Calculated properties

Formula  Symmetry  Case  Functional  Remark  Result
anti-NiAs-type niobium nitride  -  -  DFT (r2SCAN)  -  average DOS within approximately ±0.4 eV of the Fermi level 0.306 states/eV per atom
tetragonal ordered Ta0.5Nb0.5Zn  P4mm, no. 99  -  WC  -  average DOS within approximately ±0.4 eV of the Fermi level 0.828 states/eV per atom
orthorhombic Mo12Ir2PtAl  Pmm2, no. 25  -  hybrid DFT (HSE06)  -  average DOS within approximately ±0.4 eV of the Fermi level 0.697 states/eV per atom
monoclinic Pd6Ag5Sn  P2/m, no. 10  neutral Sn_Ag (next to 2 Ag, 8 Pd and 2 Sn), 24-atom cell  hybrid DFT (HSE06)  -  average DOS within approximately ±0.4 eV of the Fermi level 0.250 states/eV per atom
monoclinic TiSnSSe3  Cm, no. 8  -  DFT (LDA)  doubtful  average DOS within approximately ±0.4 eV of the Fermi level 0.345 states/eV per atom
orthorhombic Ca3Cu2Ga9  Immm, no. 71  Si_Ga (6-fold site), 11.1% Si  DFT (r2SCAN)  -  average DOS within approximately ±0.4 eV of the Fermi level 0.291 states/eV per atom
trigonal Co2AlSi2  P-3m1, no. 164  As_Co, 16.7% As  PBEsol+SOC  -  average DOS within approximately ±0.4 eV of the Fermi level 0.353 states/eV per atom
tetragonal Mn4FeNi15  P4/mmm, no. 123  Co_Ni (site 4 of 6), 6.67% Co  optB86b-vdW  -  average DOS within approximately ±0.4 eV of the Fermi level 1.086 states/eV per atom; spin polarisation in the vicinity of the Fermi level 7.49 %; net μ_spin per cell 23.27 μB; highest spin magnetic moment among all atomic sites 3.127 μB
BaMnGa2Ge  P2/m  -  r2SCAN+SOC  -  average DOS within approximately ±0.4 eV of the Fermi level 0.364 states/eV per atom
triclinic Y6As2SbBi3  P-1, no. 2  neutral V_Y (next to 2 As, 3 Bi and 1 Sb), 36-atom cell  MS0  -  average DOS within approximately ±0.4 eV of the Fermi level 0.276 states/eV per atom
tetragonal CaZn4Ge3  P4/mmm, no. 123  Si_Ge (8-fold site), 1 in 12  r2SCAN+SOC  -  average DOS within approximately ±0.4 eV of the Fermi level 0.173 states/eV per atom
triclinic ordered WReS0.5Se3.5  P1, no. 1  neutral V_Se (site 6 of 7), 24-atom cell  DFT (r2SCAN)  -  average DOS within approximately ±0.4 eV of the Fermi level 0.319 states/eV per atom